DFT results

Q: What does r2SCAN give for Ba7Sr6Hg(O2)14 (space group P-1)?
A: The bulk modulus K is 72 GPa.

Q: What does r2SCAN give for Mg11Fe4O15 (space group Immm, no. 71)?
A: The bulk modulus K is 171 GPa.

Task: estimate the r2SCAN+rVV10 result for Ge3As2Te6 (space group R-3m, no. 166).
Answer: bulk modulus K 41 GPa

Q: What does r2SCAN give for Ni3Ga3Ge2 (space group R3m, no. 160)?
A: The bulk modulus K is 130 GPa.

Task: estimate the r2SCAN result for ScTi3N2 (space group P6_3/mmc, no. 194).
Answer: bulk modulus K 170 GPa

Q: What does r2SCAN give for WSi2 (space group C2/m, no. 12)?
A: The bulk modulus K is 235 GPa.
Experimentally, WSi2 (I4/mmm) has a bulk modulus of 222 GPa.

Task: estimate the r2SCAN result for Ba8Zr3Sb4O24 (space group Pm-3m, no. 221).
Answer: bulk modulus K 138 GPa

Q: What does r2SCAN give for BiTe (space group R-3m, no. 166)?
A: The bulk modulus K is 22 GPa.